1. (100) cubic tantalum monocarbide surface: RPBE adsorption energy of H by RPBE 0.13 eV
2. (101) SnNiY surface (Pnma): RPBE adsorption energy of H by RPBE -0.74 eV
3. GaSrAs (Pnma): RPBE adsorption energy of H by RPBE -0.01 eV
4. (110) Sc₅Se₄ surface (I4/m): RPBE adsorption energy of H by RPBE -0.64 eV, adsorption energy of S by RPBE -2.46 eV, adsorption energy of H less that of S by RPBE 1.82 eV
5. Ba2Ni2Rh (P-3m1), (0001) surface, slab: large: RPBE adsorption energy of H by RPBE -0.43 eV, adsorption energy of S by RPBE -2.512 eV, adsorption energy of H less that of S by RPBE 2.08 eV
6. Gd2RuCd (P4/mmm), (001) surface: RPBE adsorption energy of H by RPBE -0.44 eV, adsorption energy of CO by RPBE -1.714 eV, adsorption energy of H less that of CO by RPBE 1.27 eV
7. (010) HgNi₂Lu₂ surface (Cmmm): RPBE adsorption energy of H by RPBE -0.682 eV, adsorption energy of CO by RPBE -1.46 eV, adsorption energy of H less that of CO by RPBE 0.78 eV
8. (110) Pb₂Fe surface (I4/mcm): RPBE adsorption energy of H by RPBE -0.319 eV